| compound | space group | case | functional | result |
|---|---|---|---|---|
| Hf2Nb2Rh | I4/mmm | Li at infinite dilution | r2SCAN | heat of solution of Li on Hf's site 1.66 eV; heat of solution of Li on Hf's site at saturation 1.66 eV; change of volume by one atom of Li on Hf's site -3.7 Å³ |
| MnGeTe3 | R-3 | - | r2SCAN+rVV10 | largest atomic moment 4.15 μB; magnetisation 0.33 T; size of the spin polarisation at Fermi level 100 %; lead of parallel spins over the best other order 50 meV per magnetic atom |
| NdCu4Si2 | Cmmm | - | r2SCAN | energy of the cheapest swap of two unlike atoms 0.68 eV |
| ScAlCO | P63mc | (21-30) surface | r2SCAN+rVV10 | surface energy 2.19 J/m2 |